DFT (LDA) run on Al1 Be1 Ir1 Zr1 in No. 111 (remark: doubtful: it includes the strain energy of another functional's geometry) finished: E_f = -0.49 eV/atom
DFT (r2SCAN) run on Co7 Ti1 in No. 225 (remark: doubtful) finished: mean atomic volume = 11.3 Å³/atom
r2SCAN+D3(BJ) run on Ag1 F6 S16 Sb1 in No. 15, pressure: 2 GPa (remark: doubtful: two programs disagree under rVV10) finished: CBM effective mass = 1.59 m₀
PBEsol+SOC run on Al3 Co3 Nb1 Ti1 in No. 25 finished: net magnetization = 0.23 μB/atom